Computed values

crystal  symmetry  case  experiment  theory  remark  result
Sn2Ge3SeTe4  R3m  -  -  r2SCAN meta-GGA  -  volume 29.0 Å³ per atom
Mo8Ru  I4/mmm  (110)-oriented surface, slab thickness = 13.2 Å  -  r2SCAN meta-GGA  -  surface energy 3.08 J/m²
In2Te5(I)  Cc  -  In2Te5 (phase not stated): formation enthalpy -45.8 kcal/mol (298 K)  r2SCAN+SOC  doubtful: it includes the strain energy of another functional's geometry  formation energy -0.32 eV per atom
MgCdSTe  Pmm2  neutral S vacancy, 32-atom cell, from the pure elements  -  optB88-vdW  doubtful: it includes the strain energy of another functional's geometry  formation energy 3.36 eV
TaPd6Cu5  Cmmm  (010)-oriented surface, slab thickness = 11.8 Å  -  GGA-PBEsol  -  density of states within about 0.2 eV of the Fermi level 0.328 states/eV per atom
TaCoCuAl  F-43m  (110)-oriented surface, slab thickness = 4.2 Å  -  MACE-MPA-0 (machine-learned potential)  -  surface energy 1.91 J/m²
RbLuO2  P63/mmc  -  -  r2SCAN meta-GGA  -  lattice constant a 3.399 Å; lattice constant c 12.96 Å
NbWMo  C2/m  (110)-oriented surface, slab thickness = 7.8 Å  -  HISS+SOC  -  density of states within about 0.2 eV of the Fermi level 0.588 states/eV per atom
AgAlO2  P63/mmc  Mo substituting for Ag, 1 in 8  -  r2SCAN+D3(BJ)-ATM  doubtful: differences from other cells or methods may come from unequal k-meshes, smearings or other settings  largest spin moment on one atom 2.521 μB
La2SnI2  P-3m1  2D slab, layer number N = 1  -  HSEsol  -  computed smallest direct gap 0.735 eV
YSc2Sb3  I4/mmm  (100)-oriented surface, slab thickness = 8.4 Å  -  DFT-LDA  doubtful: it includes the strain energy of another functional's geometry  surface energy 1.23 J/m²
Ag9Cu  P4/m  (101) surface, 13.5 Å film  -  HSE06 hybrid DFT  -  work function 4.01 eV
La3YAu4Ge4  C2/m  -  -  HSE06 hybrid DFT  -  density of states within about 0.4 eV of the Fermi level 0.345 states/eV per atom
Ca3Ag2Zn  Cmmm  (100)-oriented surface, slab thickness = 7.7 Å  -  GGA-PBEsol  -  surface energy 0.71 J/m²
ordered PbS0.6Te0.4  R-3m  (010)-oriented surface, slab thickness = 8.7 Å  -  SOGGA  -  ionization energy 4.57 eV
Sc2Ga2AlN5  R3m  -  -  HSE06 hybrid DFT  -  computed widest gap near the Fermi level 2.542 eV; computed gap between filled and empty levels 2.542 eV